DFT results

With HSE06 ΔSCF on r2SCAN+rVV10 geometries, we obtain for a C atom (in a molecule with no bond to the surface; bonded to 3 H and C; one of 2 alike) of intact adsorbed 3-hexyne on (101)-oriented α-cristobalite SiO2 with a single-silanol surface concentration of 4.9 × 10¹⁴ cm⁻² (0.61 nm⁻² coverage) (remark: not checked against measurements) a core-level C 1s binding-energy shift (relative to C bonded to 3 H and C in gaseous hexyne) of -0.46 eV.